DFT results

Q: What does r²SCAN give for Al2In2N2PAs (Pmm2) (-1% biaxial strain in the (100) plane)?
A: The longest Al bond length in the first coordination shell is 1.962 Å and the strain perpendicular to the (100) plane is 0.883 %.

Task: estimate the r²SCAN result for Sc3Hf2AlRh6 (Immm, No. 71) ((010) biaxial strain, ε = -3.6%).
Answer: longest Al bond length in the first coordination shell 2.767 Å and strain perpendicular to the (010) plane 6.501 %

Task: estimate the HSE06 result for ordered In0.5Al0.25Ga0.25Se (Cm, No. 8).
Answer: longest Al bond length in the first coordination shell 2.436 Å

Task: estimate the HSE06 result for ordered In0.25Ga0.5Al0.25Sb0.5As0.5 (Cm, No. 8) (uniaxial strain ε = -2% along [001]).
Answer: longest Al bond length in the first coordination shell 2.654 Å and ⟨ε⊥⟩ 0.504 %

Task: estimate the r²SCAN result for Al3P2As (Imm2, No. 44) ((001) biaxial strain, ε = -1.6%).
Answer: longest Al bond length in the first coordination shell 2.438 Å and strain perpendicular to the (001) plane 1.525 %

Task: estimate the r²SCAN result for La2Fe2Al2C (C2/m, No. 12) ((001) biaxial strain, ε = +1.6%).
Answer: longest Al bond length in the first coordination shell 2.412 Å and strain perpendicular to the (001) plane -0.847 %

Q: What does r²SCAN give for TiSi2-type RuAl2?
A: The longest Al bond length in the first coordination shell is 2.728 Å.

Q: What does r²SCAN give for Al2NP (Pmn21) (at 6 GPa)?
A: The longest Al bond length in the first coordination shell is 1.981 Å and the ΔV/V is -4.390 %.